Simulation summary

trigonal As5Ga6N in #157 / PBE (remark: doubtful: it includes the strain energy of another functional's geometry) / mixing enthalpy with respect to P63mc GaN and P63mc GaAs: 75.53 meV/atom